{"formula": "hexagonal RbTlSc₂Te₄", "sg": "P-6m2", "xc": "r2SCAN", "mean atomic volume [Å³ per atom]": 33}